formula  system  method  remark  result
AlMe2Cl on the clean (0001) surface of titanium  molecular adsorbate, areal density 0.84 nm⁻²  r2SCAN+rVV10  this method missed its lab check; the slab's magnetism is unchecked; the slab's magnetism is probably much exaggerated; counts from the monomer, though the vapour can be largely dimers; at best metastable, as a reacted form is lower in r2SCAN+rVV10  adsorption energy (negative if bound) -2.27 eV
pristine AlN(10-10)  surface Al atom (bonded to 3 N, and to Cl of the adsorbate; 0.1 Å above the adsorbate-free surface's top heavy atom) beside reacted MoO2Cl2 (split into ClMoO2 (on Al and N) and Cl (on Al)), adsorbate coverage of 1.08 per nm²  r2SCAN on r2SCAN+rVV10 geometries  other products may be lower  Bader charge of Al (ground state) 2.40 e; Bader charge of Al (with the core hole, counting its charge) 2.66 e
amorphous Si<sub>44</sub>O<sub>66</sub> cell representing SiOₓ at x = 1.5  one H2 molecule, bottleneck of one cell, ring = 6 Si + 6 O, d(bottleneck center–nearest atom) = 2.23 Å in the unperturbed host, guest–host d<sub>min</sub> = 2.46 Å for H···O  r2SCAN+rVV10  the glass is a bond-switching model  length of the hop over the barrier 4.1 Å; largest net move of an atom of the glass in the hop over the barrier 0.0 Å; barrier of that single hop from its shallower side (at coarser settings) 0.36 eV; barrier of that single hop from its deeper side (at coarser settings) 0.42 eV
single gas-phase pair of neutral Ge and Hg atoms  lowest-lying state found, central collision (b = 0), energy in the centre-of-mass frame  scalar-relativistic r2SCAN  not checked against measurements  distance of closest approach (at 1 eV) 2.027 Å; distance of closest approach (at 3 eV) 1.883 Å; distance of closest approach (at 10 eV) 1.662 Å; distance of closest approach (at 30 eV) 1.428 Å; distance of closest approach (at 100 eV) 1.163 Å; distance of closest approach (at 300 eV) 0.927 Å
melt-quenched amorphous InGaZnO<sub>4</sub> (quench rate 270 K/ps)  O atom (of those within 4 Å) whose 1s level changes most at an O vacancy holding two H (charge 0)  HSE06 on r2SCAN geometries  such values missed their lab check; a learned potential made the glass; some sites include a lasting rearrangement of the glass  size of the quadrupole coupling C_Q of ¹⁷O (mean over 8 sites) 3.89 MHz; size of the quadrupole coupling C_Q of ¹⁷O (lowest of 8 sites) 1.01 MHz; size of the quadrupole coupling C_Q of ¹⁷O (highest of 8 sites) 7.07 MHz; scatter (1σ) of the size of the quadrupole coupling C_Q of ¹⁷O (over 8 sites) 2.27 MHz
reaction SiH2Cl2* → SiHCl2* + H* on Si-terminated CoSi2(111) precovered with 6.3 CH2CHCH2 per nm²  surface cell area 1.12 nm²  harmonic transition-state theory on RPBE//rev-vdW-DF2  the surface itself rearranges; the search may have missed a lower arrangement of the layer; the barrier may be too low, as DFT didn't follow the whole path; a lower path may have been missed; the reactant is unbound in this method, so this means little  log10 of the forward rate constant in s⁻¹ (200 °C) -16.4; log10 of the forward rate constant in s⁻¹ (300 °C) -11.5; log10 of the forward rate constant in s⁻¹ (400 °C) -8.0
pristine TiN(100)  reaction [C4H7O]* + Ru(chd)(CO)3 → [C4H7O]Ru(chd)(CO)2* + CO (Ru(chd)(CO)3 = tricarbonyl(1,3-cyclohexadiene)ruthenium) at a full inhibitor layer of butanal (bound by butanal → C4H7O* + ½ H2; 5.6 per nm²), 1.78 nm² supercell, gas pressure 10 Pa  transition-state theory on rev-vdW-DF2//r2SCAN+rVV10  not checked against measurements; from a constrained structure, not a true saddle; its electronic state is in doubt; the final products' energy is unknown; with estimated vibrations  log10 of the net rate per site in s⁻¹, ignoring competing reactions (150 °C) -56.8; log10 of the net rate per site in s⁻¹, ignoring competing reactions (250 °C) -46.5; log10 of the net rate per site in s⁻¹, ignoring competing reactions (350 °C) -39.5
elementary step CH<sub>2</sub>CO* + * → CH<sub>2</sub>* + CO* on Ni(111)  -  RPBE//rev-vdW-DF2  not checked against measurements  reaction energy (each species adsorbed separately) -0.93 eV
pristine anatase TiO<sub>2</sub>(101)  reaction HfCl3* → HfCl2* + Cl* (further dissociation; following HfCl4 → HfCl3* + Cl*; the grafted Hf is bonded to three O of the surface), 1.16 nm² surface cell  rev-vdW-DF2//r2SCAN+rVV10  not checked against measurements  activation barrier 0.12 eV; reverse barrier 0.03 eV
gaseous TiMe2  -  PBE0-D3(BJ)  -  energy of the broken-symmetry singlet relative to the triplet 34.3 kJ/mol
SiPh(OMe)3 adsorbed on hydroxylated monoclinic HfO2(-111), with 2.3 terminal OH and 2.3 bridging OH per nm²  molecular adsorbate, areal density 0.76 nm⁻²  r2SCAN+rVV10  -  shortest bond from adsorbate O to surface Hf 2.18 Å; shortest bond from adsorbate Si to surface O 1.92 Å; largest change in Si-O bond length on adsorption 0.108 Å; largest change in C-O bond length on adsorption 0.021 Å; largest change in Si-C bond length on adsorption 0.012 Å
gaseous ozone (O3)  O atom (bonded to 2 O), gas phase, single molecule  HSE06 ΔSCF on r2SCAN+rVV10 geometries  -  core-level O 1s binding energy (from the vacuum level, calibrated to one measured line) 547.52 eV; core-level O 1s binding-energy shift (relative to O bonded to 2 H in gaseous H2O) 7.62 eV